Calculated properties

At the harmonic transition-state theory on optB88-vdW//rev-vdW-DF2 level, the reaction MoO2Cl2* → MoO2Cl* + Cl* on Mo(110) precovered with 6.2 O per nm² (1.12 nm² cell) (remark: the same calculation in rev-vdW-DF2 missed its lab check on clean surfaces' barriers; the layer rearranges into a higher form than its reference, and a lower one may exist; no saddle, and the path may rise further; may be too fast, as any rise to the separated fragments isn't counted) shows a log10(reaction probability per collision from the gas) at 300 °C, site blocking by the layer ignored of 0.0.

According to harmonic transition-state theory on optB88-vdW//rev-vdW-DF2, the reaction BH3* → BH2* + H* on Rh(111) precovered with 7.0 Cl per nm² (1.01 nm² cell) (remark: the same calculation in rev-vdW-DF2 missed its lab check on clean surfaces' barriers; any barrier to entering the layer is left out) has a log10(reaction probability per collision from the gas) at 300 °C, site blocking by the layer ignored of 0.0.

According to harmonic transition-state theory on optB88-vdW//rev-vdW-DF2, the cleavage reaction N2H4(a) → 2 NH2(a) on the NH-covered Ru(0001) facet (5.9 NH per square nanometre) (1.02 nm² surface supercell) (remark: the same calculation in rev-vdW-DF2 missed its lab check on clean surfaces' barriers; any barrier to entering the layer is left out) has a log10(reaction probability per collision from the gas) at 300 °C, site blocking by the layer ignored of 0.0.

According to harmonic transition-state theory on r2SCAN+rVV10//rev-vdW-DF2, the elementary step N2* → 2N* on Ir(111) in the presence of 3.9 NH* per nm² (1.03 nm² surface supercell) (remark: the same calculation in rev-vdW-DF2 missed its lab check on clean surfaces' barriers; the barrier may be far too high, as the path may not begin at the reactant's lowest pose; counts from the reactant's rearranged layer; the top may be too high, as its layer is in a higher form than the reactant's; the search may have missed a lower arrangement of the layer) has a log10(reaction probability per collision from the gas) at 300 °C, site blocking by the layer ignored of -23.8.